Calculated properties

We ran r2SCAN on an isolated Nd solute atom in niobium nitride Nb₄N₅ in I4/m and found that its heat of solution of Nd on Nb's site is -0.91 eV, its heat of solution of Nd on Nb's site at saturation is 2.92 eV, its change of volume by one atom of Nd on Nb's site is 12.3 Å³ and its binding energy of Nd on Nb's site with a vacancy is 0.81 eV.